Computed values

Formula & System & Functional & Remark & Result \\
\hline
clean (010) face of orthorhombic NiSi (Pnma, shortest axis b) & surface Ni atom (bonded to 4 Si, and to Al of the adsorbate; 0.1 Å below the adsorbate-free surface's top heavy atom) beside reacted AlMe2(OiPr) (split into C4H10AlO (on Ni and Si) and CH3 (on Si)), coverage 0.44 per nm² & RPBE ΔSCF on r2SCAN+rVV10 geometries & its lab check passed, but had no case like this; the thin slab distorts; the surface is metastable, as it has a lower form; its calibration, in a metal, may not carry over; other products may be lower & Ni 2p3/2 binding energy (referenced to the Fermi level, calibrated to one measured line) 853.23 eV \\
bare NiAl(110) & surface Ni atom (bonded to 6 Al and 3 Ni, and to S of the adsorbate; 0.1 Å above the adsorbate-free surface's top heavy atom) beside reacted SF6 (split into F3S (on Ni) and 3 × F (on Al)), coverage 1.08 per nm² & PBEsol ΔSCF on r2SCAN+rVV10 geometries & its lab check passed, but had no case like this; other products may be lower & Ni 2p3/2 binding energy (referenced to the Fermi level, calibrated to one measured line) 853.70 eV; Ni 2p3/2 BE shift from the substrate signal 0.83 eV \\